First-principles data

Q: What does rev-vdW-DF2 give for the reaction ZrCpCl3* + Si* → ZrCpCl2* + SiCl* on Si-terminated ZrSi2(021) (axes c < a < b)?
A: The Zr–Cl distance in the transition state, breaking bond is 2.64 angstrom, the Cl-Si separation at the saddle point for the nascent bond is 2.46 angstrom, the magnitude of the TS imaginary frequency with the slab atoms held fixed is 28 1/cm, the Bader charge on the adsorbate in the transition state (net) is -0.32 e and the zero-point vibrational energy correction to the forward reaction barrier is -0.01 eV.